| Crystal | Case | Functional | Remark | Ionization rate constant Kiz for Maxwellian electrons at Te = 2 eV [m³/s] | Ionization rate constant Kiz for Maxwellian electrons at Te = 3 eV [m³/s] | Ionization rate constant Kiz for Maxwellian electrons at Te = 5 eV [m³/s] | Ionization rate constant Kiz for Maxwellian electrons at Te = 10 eV [m³/s] |
|---|---|---|---|---|---|---|---|
| gaseous Te(SiMe3)Cl | name: chloro(trimethylsilyl)tellurium | binary-encounter-Bethe (BEB) theory on Hartree-Fock orbitals with an ωB97M-V threshold | not checked against measurements | 9.1e-16 | 5.9e-15 | 3.3e-14 | 1.5e-13 |
| gaseous PH(CF3) | name: hydrido(trifluoromethyl)phosphorus | binary-encounter-Bethe (BEB) theory on Hartree-Fock orbitals with an ωB97M-V threshold | not checked against measurements | 1e-16 | 9.2e-16 | 6.6e-15 | 4e-14 |
| gaseous CH2OH | name: hydroxymethyl radical | binary-encounter-Bethe (BEB) theory on Hartree-Fock orbitals with an ωB97M-V threshold | not checked against measurements | 1.9e-16 | 1.1e-15 | 5.7e-15 | 2.8e-14 |
| gaseous GaCl2(dmp) | name: dichloro(3-dimethylaminopropyl)gallium | binary-encounter-Bethe (BEB) theory on Hartree-Fock orbitals with an ωB97M-V threshold | not checked against measurements | 4.1e-16 | 3.7e-15 | 2.7e-14 | 1.5e-13 |
| gaseous SiMeI2 | name: diiodo(methyl)silicon | binary-encounter-Bethe (BEB) theory on Hartree-Fock orbitals with an ωB97M-V threshold | not checked against measurements | 9.4e-16 | 6.2e-15 | 3.4e-14 | 1.5e-13 |
| gaseous SnH2(NH2) | name: amidodihydridotin | binary-encounter-Bethe (BEB) theory on Hartree-Fock orbitals with an ωB97M-V threshold | not checked against measurements | 4.9e-16 | 2.9e-15 | 1.5e-14 | 6.4e-14 |
| gaseous Si(vinyl)Cl2 | name: dichloro(vinyl)silicon | binary-encounter-Bethe (BEB) theory on Hartree-Fock orbitals with an ωB97M-V threshold | not checked against measurements | 4.1e-16 | 3e-15 | 1.9e-14 | 9.7e-14 |
| gaseous (SiMe2O)3 | name: hexamethylcyclotrisiloxane | binary-encounter-Bethe (BEB) theory on Hartree-Fock orbitals with an ωB97M-V threshold | not checked against measurements | 3.3e-16 | 3.4e-15 | 2.8e-14 | 1.7e-13 |
| gaseous MoCl2Br3 | name: tribromodichloromolybdenum | binary-encounter-Bethe (BEB) theory on Hartree-Fock orbitals with an ωB97M-V threshold | not checked against measurements; its ionization threshold is unsure; Hartree-Fock's electronic state may differ from DFT's | 4.6e-16 | 4.2e-15 | 2.9e-14 | 1.5e-13 |
| gaseous Si(SiCl3)Cl2 | name: dichloro(trichlorosilyl)silicon | binary-encounter-Bethe (BEB) theory on Hartree-Fock orbitals with an ωB97M-V threshold | not checked against measurements | 4e-16 | 3.4e-15 | 2.4e-14 | 1.3e-13 |
| gaseous Si(O)MeCl | name: chloro(methyl)oxosilicon | binary-encounter-Bethe (BEB) theory on Hartree-Fock orbitals with an ωB97M-V threshold | not checked against measurements | 1.2e-16 | 1.2e-15 | 9.9e-15 | 6e-14 |
| gaseous SnClI | name: chloroiodotin | binary-encounter-Bethe (BEB) theory on Hartree-Fock orbitals with an ωB97M-V threshold | not checked against measurements | 6.2e-16 | 4.5e-15 | 2.5e-14 | 1.1e-13 |